Sr2FeIr4Ge3 (P-4m2), -0.75% uniaxial strain along [110]
functional: PBEsol+DMFT
calculated electronic band gap: 0.0 eV

Hf2ZrScNb4 (Cm)
functional: DFT-HSE06
remark: doubtful: it includes the strain energy of another functional's geometry
formation enthalpy: 0.1 eV/atom

RuNi2Pt2Pd (P4/mmm)
functional: DFT-PBEsol
average volume per atom: 13 Å³/atom

Mo2As3 (C2/m), +1.6% (001) biaxial strain
functional: DFT-PBEsol
density of states N(E) averaged over approximately E_F ± 0.2 eV: 0.407 states/eV per atom
elastic strain energy: 7.056 meV/atom
mean in-plane stress σ_∥ (positive = tensile): 3.985 GPa

Sc4S3 (Cmmm)
functional: DFT-r2SCAN
longest S bond length in the first coordination shell: 2.575 angstrom

TaAg (P4/nmm)
functional: DFT-PBEsol
density of states N(E) averaged over approximately E_F ± 0.2 eV: 0.813 states/eV per atom
mean magnitude of the group velocity on the Fermi surface: 4.073 10⁵ m/s

Ta5WMo4 (P4/mmm)
functional: EAM (force field)
remark: without LO-TO splitting
highest phonon wavenumber at q = 0 (without LO–TO splitting): 219 cm⁻¹

Hf4GaGeC2 (P-6m2)
functional: MACE-MPA-0 (machine-learned potential)
C44: 101.6 GPa
Poisson's ratio (Hill): 0.253
longitudinal sound velocity v_l (polycrystalline): 4.822 km/s
isotropic aggregate V_S: 2.774 km/s
θ_D^el: 362.9 K

CuAsN2 (I-42d)
functional: vdW-DF2
C44: 72.30 GPa
Poisson's ratio (Hill): 0.288
longitudinal sound velocity v_l (polycrystalline): 5.810 km/s
isotropic aggregate V_S: 3.170 km/s
θ_D^el: 452.4 K

LaNi4Ag (F-43m)
functional: DFT-r2SCAN
density of states N(E) averaged over approximately E_F ± 0.2 eV: 1.054 states/eV per atom
Hill shear modulus: 49.24 GPa
E_VRH: 131.5 GPa
C11: 188.6 GPa
C12: 104.9 GPa
C44: 54.89 GPa

Pd3Al (I4/mmm)
functional: rSCAN
remark: doubtful: it includes the strain energy of another functional's geometry
structural energy difference relative to the Pm-3m form: -7.77 meV/atom

Sc4YN5 (I4/m)
functional: MACE-MPA-0 (machine-learned potential)
Hill shear modulus: 147.1 GPa
E_VRH: 345.7 GPa
C11: 365.9 GPa
C12: 79.12 GPa
C13: 88.33 GPa
C33: 352.9 GPa